According to DFT (r2SCAN), Tm2O2(CN2) [P-3m1] has a bulk modulus of 143 GPa.

At the DFT (r2SCAN) level, strontium metaniobate (SrNb2O6) [P-31m] shows a bulk modulus of 103 GPa.

At the DFT (r2SCAN) level, hexagonal lanthanum oxysulfide [P-3m1] shows a bulk modulus of 104 GPa.

At the DFT (r2SCAN) level, Sr2AuGa [Amm2] shows a bulk modulus of 35 GPa.

At the DFT (r2SCAN) level, NbV2Au2 [I4/mmm] shows a bulk modulus of 147 GPa.

According to r²SCAN+rVV10, RbSb [P212121] has a bulk modulus of 15 GPa.

At the DFT (r2SCAN) level, ScCoIn5 [P4/mmm] shows a bulk modulus of 81 GPa.

According to DFT (r2SCAN), Sc6TiS8 [Fm-3m] has a bulk modulus of 96 GPa.

At the DFT (r2SCAN) level, enargite (Cu3AsS4) shows a bulk modulus of 82 GPa.

According to DFT (r2SCAN), Sc3CuC4 [Immm] has a bulk modulus of 163 GPa.

At the DFT (r2SCAN) level, IrGa2 [Cmcm] shows a bulk modulus of 180 GPa.

At the DFT (r2SCAN) level, LiSmGe2 [Pnma] shows a bulk modulus of 63 GPa.

According to DFT (r2SCAN), Na2CdCl4 [Pbam] has a bulk modulus of 29 GPa.

According to DFT (r2SCAN), CaRh2Ga9 [P6/mmm] has a bulk modulus of 84 GPa.

According to r²SCAN+rVV10, K4Re2OCl10 [I4/mmm] has a bulk modulus of 21 GPa.

At the DFT (r2SCAN) level, Co3PdPt4 [Cmmm] shows a bulk modulus of 214 GPa.